DFT results

## (101) surface of α-cristobalite SiO$_2$ with 4.9 Q³ silanols/nm², band of the rock of CH3 bonded to Si (the highest in wavenumber of 4 such; one mode per cell) at the reacting site after the step O-H* + SiMe3Cl → O-SiMe2Cl* + CH4, 1.6 nm² cell
DFT-PBEsol results
remark: not checked against measurements; the product may have lower forms
infrared intensity per cell for polarization perpendicular to the surface: 5.7 km/mol